Calculations on the fluorine–strontium complex (F(O)–Sr(Hf)) in monoclinic HfO2 (charge 0, spin 1/2, on the O site with 3 Hf at a mean 2.08 Å, about C1 symmetry, nucleus: Hf with 7 O at 2.03 to 2.27 Å, 3.91 Å from the atom with the most spin) with DD-PBE0 on HSE06 geometries (remark: this charge is never the stable one; the isotropic part lacks core polarization) yield a ¹⁷⁷Hf isotropic hyperfine parameter a_iso of 7.97 MHz and a ¹⁷⁷Hf dipolar HFC A_dip (A∥ = A_iso + 2A_dip) of 3.40 MHz.
Calculations on Mg on Hf's site next to N on O's site in HfZrO4 (Pc) (polar orthorhombic phase, Hf and Zr in alternate (001) planes, charge +2, spin 1/2, on the O site with 2 Hf and 1 Zr at a mean 2.11 Å, about C1 symmetry, nucleus: Hf with 6 O at 2.06 to 2.24 Å and 1 N at 2.31 Å, 2.31 Å from the atom with the most spin) with PBEsol on HSE06 geometries (remark: the isotropic part lacks core polarization) yield a ¹⁷⁷Hf isotropic hyperfine parameter a_iso of -6.18 MHz and a ¹⁷⁷Hf dipolar HFC A_dip (A∥ = A_iso + 2A_dip) of 1.00 MHz.
With DD-PBE0 on HSE06 geometries, we obtain for the phosphorus–hydrogen complex (P(Si)–H(i)) in HfSiO4 (I41/amd, tetragonal) (charge -1, spin 1/2, about C1 symmetry, nucleus: Hf with 8 O at 2.09 to 2.33 Å, 3.76 Å from the atom with the most spin) (remark: this charge is never the stable one; the isotropic part lacks core polarization) a ¹⁷⁷Hf isotropic hyperfine parameter a_iso of 13.8 MHz and a ¹⁷⁷Hf dipolar HFC A_dip (A∥ = A_iso + 2A_dip) of 1.47 MHz.
Calculations on the germanium–hafnium complex (Ge(Zr)–Hf(Zr)) in monoclinic ZrO2 (charge +1, spin 1/2, about C1 symmetry, nucleus: Hf with 7 O at 2.02 to 2.26 Å, part of the defect, 2.13 Å from the atom with the most spin) with DD-PBE0 on HSE06 geometries (remark: the isotropic part lacks core polarization) yield a ¹⁷⁷Hf isotropic hyperfine parameter a_iso of -20.3 MHz and a ¹⁷⁷Hf dipolar HFC A_dip (A∥ = A_iso + 2A_dip) of -0.66 MHz.